Computed values

Formula  Space group  System  Theory  Remark  Result
KCu₄S₃  P4/mmm, #123  r2SCAN-optimized geometry  HSE06  -  product of bulk resistivity and electron mean free path for current along a, with constant mean free path 22.2 ×10⁻¹⁶ Ω m²; ρ₀λ product along c (constant mean free path approximation) 110 ×10⁻¹⁶ Ω m²; ρλ (constant λ, from direction-averaged σ) 30.2 ×10⁻¹⁶ Ω m²
BaIr₂P₂  I4/mmm, #139  r2SCAN-optimized geometry  r2SCAN + SOC  -  product of bulk resistivity and electron mean free path for current along a, with constant mean free path 14.9 ×10⁻¹⁶ Ω m²; ρ₀λ product along c (constant mean free path approximation) 17.4 ×10⁻¹⁶ Ω m²; ρλ (constant λ, from direction-averaged σ) 15.6 ×10⁻¹⁶ Ω m²
Pd7Ga3  C2/m  r2SCAN structure, axes b < c < a  PBEsol  -  ρλ (constant λ, from direction-averaged σ) 19.7 ×10⁻¹⁶ Ω m²
La₃Os  Pnma, #62  r²SCAN geometry, c < a < b setting  r2SCAN + SOC  -  product of bulk resistivity and electron mean free path for current along a, with constant mean free path 48.3 ×10⁻¹⁶ Ω m²; ρ₀λ product along b (constant mean free path approximation) 36.3 ×10⁻¹⁶ Ω m²; ρ₀λ product along c (constant mean free path approximation) 60.1 ×10⁻¹⁶ Ω m²; ρλ (constant λ, from direction-averaged σ) 46.2 ×10⁻¹⁶ Ω m²
PdIn  Pm-3m  -  HSE06  not checked against measurements  ρ₀λ figure of merit in the constant-mean-free-path approximation 9.11 ×10⁻¹⁶ Ω m²
AuCu3-type YSn₃  -  -  r2SCAN + SOC  not checked against measurements; the phonons aren't converged  ρ₀λ figure of merit in the constant-mean-free-path approximation 9.58 ×10⁻¹⁶ Ω m²
Lu2Mo2C3  C2/m  r2SCAN structure, axes b < c < a  HSE06  -  ρλ (constant λ, from direction-averaged σ) 26.8 ×10⁻¹⁶ Ω m²
half-Heusler MgCuSn  -  r2SCAN-optimized geometry  PBEsol  -  ρ₀λ figure of merit in the constant-mean-free-path approximation 10.7 ×10⁻¹⁶ Ω m²
La3GaBr3  Pm-3m  r2SCAN structure  LAK  without dispersion, so weakly bound layers or chains may lie too far apart  ρ₀λ figure of merit in the constant-mean-free-path approximation 47.0 ×10⁻¹⁶ Ω m²
C15 Al2Ca  Fd-3m  -  TASK  not checked against measurements  ρ₀λ figure of merit in the constant-mean-free-path approximation 12.3 ×10⁻¹⁶ Ω m²
Cu3Au-type ScPt₃  -  r2SCAN-optimized geometry  r2SCAN + SOC  -  ρ₀λ figure of merit in the constant-mean-free-path approximation 10.7 ×10⁻¹⁶ Ω m²
NaPt3O4  Pm-3n  r2SCAN structure  HSE06  -  ρ₀λ figure of merit in the constant-mean-free-path approximation 23.0 ×10⁻¹⁶ Ω m²